DFT results

Ba2PtInO6 (R-3m) | r2SCAN meta-GGA | mass density: 7.64 g/cc
Ca2BaSi2 (P21/m) | r2SCAN meta-GGA | imaginary part of the interband dielectric function at 3 eV: 15 | imaginary part of the interband dielectric function at 5 eV: 4.4
ZnCu5 (C2/m) | r2SCAN meta-GGA | bulk modulus K: 153 GPa
Bi2Ni4Ti3Sb2 (I-42m) | r2SCAN meta-GGA | CBM effective mass: 1.20 mₑ